Calculated properties

Compound & Case & Method & Remark & Core-level C 1s binding-energy shift (relative to C bonded to 3 H and Si in gaseous SiMe2(NMe2)2) [eV] \\
\hline
α-cristobalite SiO2(101) with 4.9 single silanols per nm² & C atom (in C4H11NSi; bonded to 3 H and Si; one of 2 alike) of the adsorbed product of the step O-SiMe2(NMe2)* + H → O-SiMe2(NMeCH2)* + H2 (earlier: SiMe2(NMe2)2 binds at O-H and loses NMe2 as HNMe2), coverage 0.61 per nm² & PBEsol ΔSCF on r²SCAN+rVV10 geometries & not checked against measurements; the product may have lower forms & 0.35 \\